Calculations on Ba3Ca4H12BrCl in I4mm, tetragonal with HSE06 hybrid DFT yield a calculated E_g^dir of 2.06 eV and a calculated E_g (with SOC) of 1.35 eV.
With r2SCAN meta-GGA, we obtain for GaAsO4 (112) in Cmcm, orthorhombic an ionization energy of 8.21 eV.
Calculations on Y2MgNSe2F in P21/m, monoclinic with r2SCAN+rVV10 yield a modulus of rigidity (G) of 45 GPa and an elastic modulus (E) of 111 GPa.
Calculations on Na2MnTeO6 in P-31c, trigonal with r2SCAN+rVV10 yield a maximum atomic magnetic moment μ_max of 2.48 Bohr magnetons, a saturation magnetic polarisation J_s of 0.00 T and an energy change from FM to the most stable non-FM ordering of -3 meV per magnetic atom.
Calculations on V3B4 in Immm, orthorhombic with r2SCAN meta-GGA yield a density ρ of 5.51 g/cc, a formation energy ΔE_cp relative to the most competing phases of 6 meV atom⁻¹, a crystal binding energy relative to isolated atoms of 6.42 eV/atom and a DOS at the Fermi level of 0.38 per eV per atom. Experimentally, it has a density of 5.427 g/cm³ (X-ray density).
With r2SCAN meta-GGA, we obtain for NiAg4Sn4 in P-6m2, hexagonal a bulk modulus K of 80 GPa.
With HSE06 hybrid DFT, we obtain for CsBa2PCl2 in P63/mmc, hexagonal a calculated E_g^dir of 2.05 eV and a calculated E_g (with SOC) of 2.03 eV.
With r2SCAN+rVV10, we obtain for Rb2MoS4 in Pnma, orthorhombic a bulk modulus K of 19 GPa.